{"compound": "initially clean Mo(110) with 10.7 H atoms added per nm²", "system": "recoil ejection of MoH from the surface, outward-normal kick to the whole MoH group incl. shared ligands, 10 Mo-Mo, 2 Mo-H and 2 H-Mo bonds to the surface, Mo 1.06 Å below the highest atom, 0.84 nm² cell, 0 K, single trajectory at 8.915 eV recoil, departing fragment = kicked atoms plus ligands still attached, minus any that broke away", "method": "r2SCAN molecular dynamics", "normal kinetic energy of the departing fragment at 132.98 fs [eV]": 1.05, "normal kinetic energy of the departing fragment at 170.59 fs [eV]": 0.74, "normal kinetic energy of the departing fragment at 207.7 fs [eV]": 0.62}